Simulation summary

GGA-PBEsol gives a neutral O vacancy (site 1 of 6) in HfZr3O8 in Amm2 (24-atom cell) a largest displacement magnitude among host-lattice atoms of 0.078 Å.

PET-OMat-S (machine-learned potential) predicts that Nb₃MoCN₂ in I4mm, #107 has a lowest Γ-point phonon frequency excluding acoustic modes (imaginary reported as negative) of -101.3 cm⁻¹.

GGA-PBE predicts that CuRh₃ in Pm3̄m, #221 has a max. Γ phonon freq. (computed cell) of 217.9 cm⁻¹ and a mixing energy relative to Rh and Cu in the Fm3̄m structure of 101.7 meV/atom.

LDA gives the (10-10) surface of PbSnS2 in R-3m (4.8 Å film) (remark: doubtful: it includes the strain energy of another functional's geometry) a surface formation energy of 0.40 J m-2.

GGA-PBEsol predicts that substitutional Zr on the Ti site in ordered Hf₀.₅Ti₀.₅Si in Pmn2₁, #31 (12.5% Zr) has a near-Fermi-level density of states (DOS, window half-width ≈ 0.4 eV) of 0.343 states/eV per atom.

SCAN gives substitutional Al on the Hg site in potarite (PdHg) in P4/mmm, #123 (1 in 16) (remark: doubtful: it includes the strain energy of another functional's geometry) a substitutional energy of -1.36 eV.

GGA-PBEsol predicts that a (311)-oriented alpha-Al surface (8.5 Å film) has a mean nearest-neighbour (NN) spacing of 2.754 Å, a film thickness t from the outermost nuclear positions of 7.185 Å and a minimum distance between any two atoms of 2.753 Å.

GGA-PBE predicts that the (11-20) surface of Ge3Si in R3m (9.9 Å film, hydrogen-capped) has an ionization potential of 4.30 eV.

GGA-PBEsol predicts that CoNi₃Ge₂Si₂ in Pm, #6 has a ΔHf of -0.42 eV atom⁻¹.

GGA-PBEsol gives substitutional Cd on the Al site (site 3 of 3) in ordered Ga₀.₂₅Al₀.₇₅As in R3m, #160 (1 in 12) (remark: doubtful) a net spin magnetisation per cell of 0.483 μB and a largest on-site spin moment of 0.108 μB.

r²SCAN gives substitutional Cd on the In site (site 2 of 6) in In₆As₅Sb in P3m1, #156 (16.7% Cd) an a of 4.325 Å, a c-axis length of 21.80 Å, an average bond length at the dopant site (4 nearest neighbors) of 2.664 Å and a volume change per atom of -0.635 %.

GGA-PBEsol predicts that the (010) surface of GaAlP2 in Pmc21 (13.3 Å film) has a mean nearest-neighbour (NN) spacing of 2.332 Å, a film thickness t from the outermost nuclear positions of 11.54 Å and a minimum distance between any two atoms of 2.265 Å.

PET-OMat-S (machine-learned potential) gives a (100)-oriented LiMnAs surface in P4/nmm, #129 (3.8 Å film) (remark: not the ground state) a surface formation energy of 0.71 J m-2.

GGA-PBEsol gives HfZrSi₂O₈ in I4̄m2, #119 a max. Γ phonon freq. (computed cell) of 1010 cm⁻¹ and an excess enthalpy over a mechanical mixture of I41/amd HfSiO₄ and I41/amd ZrSiO₄ of 0.098 meV/atom.

GGA-PBEsol gives ilmenite-type ZnTiO₃ in R3̄, #148 an atomic volume of 10.2 Å3/atom.

GGA-PBE predicts that a (010)-oriented ordered Ta₀.₅Nb₀.₅P surface in Cm, #8 (8.4 Å film) has a mean nearest-neighbour (NN) spacing of 2.473 Å, a film thickness t from the outermost nuclear positions of 6.709 Å and a minimum distance between any two atoms of 2.385 Å.

GGA-PBEsol gives a (112̄0)-oriented Pb₂SnSe₃ surface in P3̄m1, #164 (8.5 Å film) an ionization potential of 4.47 eV.

GGA-PBE predicts that a neutral Ge antisite on the C site (site 1 of 3) in GeSi₈C₃ in Cm, #8 (36-atom cell) has a mean outward displacement of first-shell atoms from the defect site of 0.373 Å and a largest displacement magnitude among host-lattice atoms of 0.642 Å.

GGA-PBE gives substitutional Ru in face-centered cubic Ir (1 in 27) a substitutional energy of -0.28 eV.

GGA-PBE predicts that neutral F at an interstitial site in α-CsCl in Pm3̄m, #221 (32-atom cell) has a net spin magnetisation per cell of 1 μB and a largest on-site spin moment of 0.360 μB.

GGA-PBEsol gives a (010)-oriented Ni₂GaAs surface in Pmc2₁, #26 (17.0 Å film) a near-Fermi-level density of states (DOS, window half-width ≈ 0.2 eV) of 0.375 states/eV per atom.

rev-vdW-DF2 gives a 2D sheet of CeTe₃ in Cmcm, #63 (1 layer) (remark: doubtful) a near-Fermi-level density of states (DOS, window half-width ≈ 0.2 eV) of 1.977 states/eV per atom.

GGA-PBE gives the (010) surface of FeTeS in Pmn21 (9.7 Å film) (remark: doubtful) a computed band gap Eg of 0.00 eV.

revPBE predicts that a (100)-oriented PNbS₄ surface in I4̄, #82 (8.4 Å film) (remark: doubtful: the cells may differ in a second way, such as a distortion that only some of them made, so their differences needn't come from the stated change) has an E_vac − E_CBM of 5.24 eV.